We ran r2SCAN+rVV10 on C$_{2}$H$_{8}$CdN$_{4}$O$_{8}$Re$_{2}$S$_{2}$ (space group P$\bar{1}$, #2) and found that its electron m* at 7° relative to [10$\bar{1}$] is 8.5 m_0 and its electron m* at 13° relative to [1$\bar{1}$0] is 30 m_0.
We ran r2SCAN on CsLiPuO$_{3}$ (space group P2$_{1}$/m, #11) and found that its electron effective mass along [010] is 5.6 m_0 and its electron m* at 2° relative to [101] is 36 m_0.
When Ag$_{4}$BrCl$_{2}$F (space group Pmn2$_{1}$, #31) is calculated with r2SCAN+rVV10, the electron effective mass along [100] is 0.30 m_0, the c-axis electron effective mass is 0.36 m_0 and the electron effective mass along [010] is 0.46 m_0.
We ran r2SCAN on KNaAl$_{2}$O(AsO$_{4}$)$_{2}$ (space group Pnma, #62) and found that its electron effective mass along [010] is 0.44 m_0, its electron effective mass along [100] is 0.49 m_0 and its c-axis electron effective mass is 0.56 m_0.
We ran r2SCAN+U on TbBiNi2O6 (space group R3) and found that its m$_{e}$* in the ab plane is 0.50 m_0 and its c-axis electron effective mass is 0.61 m_0.
We ran r2SCAN+rVV10 on Th$_{2}$CBr$_{3}$ (space group C2/m, #12) and found that its electron effective mass at 19° from the a axis is 1.7 m_0, its electron effective mass along [010] is 2.1 m_0 and its conduction-band effective mass at 19° from the normal to the (001) plane is 7.4 m_0.
We ran r2SCAN on Ca$_{5}$UN$_{4}$ (space group C2/m, #12) and found that its electron effective mass along [010] is 3.1 m_0, its electron effective mass at 11° from the a axis is 4.7 m_0 and its conduction-band effective mass at 11° from the normal to the (001) plane is 14 m_0.
When C$_{13}$H$_{18}$N$_{2}$O$_{7}$ (space group P1, #1) is calculated with r2SCAN+rVV10, the electron effective mass at 2° from the a axis is 22 m_0.
When C7H8CuIN2O (space group P-1) is calculated with r2SCAN+rVV10, the electron m* at 2° relative to [101] is 1.3 m_0, the electron m* at 10° relative to [10$\bar{1}$] is 11 m_0 and the effective electron mass at 5° to the b* axis is 17 m_0.
We ran r2SCAN+rVV10 on RnF4 (space group P21/c) and found that its effective electron mass at 12° to the c direction is 1.8 m_0, its electron effective mass along [010] is 3.0 m_0 and its electron mass in a direction 12° away from the perpendicular to the b–c plane is 3.4 m_0.
We ran r2SCAN+U on LiY2MoO6 (space group P21/c) and found that its electron effective mass along [010] is 1.1 m_0, its electron m* at 22° relative to [101] is 3.9 m_0 and its electron m* at 13° relative to [10$\bar{1}$] is 9.2 m_0.
We ran r2SCAN+U on MnSn(PO$_{4}$)$_{2}$ (space group P2$_{1}$/m, #11) and found that its electron effective mass along [010] is 0.43 m_0, its effective electron mass at 4° to the c direction is 0.77 m_0 and its electron mass in a direction 4° away from the perpendicular to the b–c plane is 0.89 m_0.
When RbVBrCl$_{4}$ (space group C2/m, #12) is calculated with r2SCAN+U+rVV10, the electron effective mass at 12° from the a axis is 17 m_0 and the electron effective mass along [010] is 24 m_0.
We ran r2SCAN on LiCu(SO4)(OH) (space group P21/m) and found that its electron effective mass along [010] is 7.5 m_0 and its electron effective mass along [100] is 33 m_0.
We ran r2SCAN+rVV10 on C$_{12}$H$_{10}$BiI$_{3}$N$_{2}$ (space group P$\bar{1}$, #2) and found that its electron m* at 12° relative to [110] is 2.5 m_0, its electron m* at 24° relative to [1$\bar{1}$1] is 3.3 m_0 and its electron m* at 17° relative to [10$\bar{1}$] is 21 m_0.
When C$_{17}$H$_{15}$BrO$_{2}$S (space group P$\bar{1}$, #2) is calculated with r2SCAN+rVV10, the electron m* at 9° relative to [101] is 7.7 m_0, the electron m* at 30° relative to [10$\bar{1}$] is 16 m_0 and the effective electron mass at 3° to the b* axis is 43 m_0.